SiH2I2 on amorphous SiO2 with 4.1 Si-CH3 groups/nm², coverage 0.69 per nm², intact
functional: r²SCAN+rVV10
remark: not checked against measurements; one small patch, and a learned potential made the glass
Ead (negative values indicate attraction to the surface): -0.52 eV

ZnEt2 adsorbed on amorphous Al2O3 with 7.2 F per nm², coverage 0.45 per nm², intact
functional: r²SCAN+rVV10
remark: not checked against measurements; one small patch, and a learned potential made the glass; the surface is metastable, as it has a lower form; at best metastable, as a reacted form is lower in r2SCAN+rVV10; a bond of the surface opens
Ead (negative values indicate attraction to the surface): -1.06 eV

CH3CH2OH adsorbed on Ru(0001) precovered with 1.9 (Cp) per nm², 1.59 nm² cell
functional: RPBE//rev-vdW-DF2
remark: the same calculation in rev-vdW-DF2 missed its lab check on clean surfaces
adsorption energy, with more negative values meaning stronger binding: 0.32 eV

AsH3 on the bare p(2×2)-reconstructed Si(100) surface with buckled dimers, coverage 0.85 per nm², intact
functional: RPBE-D3//r²SCAN+rVV10
remark: the same calculation in r2SCAN+rVV10 missed its lab check; at best metastable, as a reacted form is lower in r2SCAN+rVV10
Ead (negative values indicate attraction to the surface): -0.82 eV

SiH3(NEt2) adsorbed on bare monoclinic HfO2(-111), coverage 0.76 per nm², intact
functional: RPBE-D3//r²SCAN+rVV10
remark: not checked against measurements
Ead (negative values indicate attraction to the surface): -1.36 eV

MoOBr adsorbed on Mo(111)
functional: rev-vdW-DF2
remark: this method missed its lab check
adsorption energy, with more negative values meaning stronger binding: -7.02 eV
formation energy referenced to solid Mo and gas-phase HBr, H2O and H2: -3.63 eV